crystal & symmetry & case & method & remark & substitution energy E$_{sub}$ [eV] \\
\hline
LaCo$_3$CuC & P6/mmm & B dopant on a C site, 1 in 6 & r2SCAN+SOC & - & -0.34 \\
Hf$_6$PdCu & C2/m & Ag dopant on a Cu site, 1 in 4 & BEEF-vdW & doubtful: it includes the strain energy of another functional's geometry & 0.34 \\
CaMg$_4$Rh & Pmma & Ag dopant on a Mg site (6-fold site), 1 in 16 & r2SCAN & - & 0.12 \\
cadmium tin phosphide chalcopyrite & - & Mn dopant on a Cd site, 1 in 8 & AM05 & doubtful: it includes the strain energy of another functional's geometry & 0.81 \\
CaPt$_4$Ag & F$\bar{4}$3m & In dopant on an Ag site, 1 in 8 & HSE06 & doubtful: it includes the strain energy of another functional's geometry & -1.00 \\
MgZnS$_2$ & P$\bar{4}$m2 & Br dopant on a S site, under +1.5% of biaxial strain in the (001) plane, 1 in 16 & HSE06 & doubtful: it includes the strain energy of another functional's geometry & 2.31 \\
Hf$_5$AgSn$_3$ & P6$_3$/mcm & Zr dopant on a Hf site (7-fold site), 1 in 20 & PBEsol & - & -0.33 \\
Y$_2$Ir$_3$GaSi$_4$ & C222 & Al dopant on a Si site (site 3 of 3), 1 in 12 & PBEsol & - & 0.43 \\
wurtzite MgSe & P63mc & Sb substituting for Mg, 1 in 24 & r2SCAN+D3(BJ) & doubtful: it includes the strain energy of another functional's geometry & 4.45 \\
In$_2$Al$_3$P$_2$As$_3$ & Cm & Te dopant on a P site (next to 4 Al), 1 in 6 & PET-MAD-S 1.6 (machine-learned potential) & - & 0.40 \\
Ca2MgPd4Sb3 & P-4m2 & Cd substituting for Ca, 1 in 8 & PET-MAD-S 1.6 (machine-learned potential) & - & 2.64 \\
Cs$_2$AuBi & Cmcm & P dopant on a Bi site, 1 in 8 & r2SCAN+rVV10 & - & -0.10 \\
Pb$_2$CdS$_3$ & P$\bar{3}$m1 & Br dopant on a S site (next to 3 Cd and 3 Pb), 1 in 27 & AM05 & doubtful: it includes the strain energy of another functional's geometry & 0.17 \\
In3N2P & P1 & Si substituting for N (site 2 of 4), 1 in 16 & LDA & doubtful: it includes the strain energy of another functional's geometry & 1.95 \\
zero-dimensional perovskite tetracesium lead hexabromide & R$\bar{3}$c & Au dopant on a Pb site, 1 in 4 & PBEsol+D3 & doubtful: it includes the strain energy of another functional's geometry & 3.47 \\
MgTiCu$_4$ & F$\bar{4}$3m & Hf dopant on a Ti site, 1 in 4 & TM & doubtful: it includes the strain energy of another functional's geometry & -0.49 \\